[DFT-r2SCAN] orthorhombic HfPtSi2 in Pmn21, No. 31: calculated bandgap = 0.0 eV
[PET-OMat-S (machine-learned potential)] rhombohedral AuCd in R-3m, No. 166, neutral Cd-on-Au antisite defect, Au-rich limit, 32-atom supercell: formation energy = 0.2 eV
[DFT-r2SCAN] WSSe, isolated sheet (remark: doubtful): electron affinity (EA) = 3.5 eV
[PBE+D4] rhombohedral Al2PAs(11-20) in R3m, No. 160, 7.9-Å-thick slab: calculated lowest direct bandgap = 1.555 eV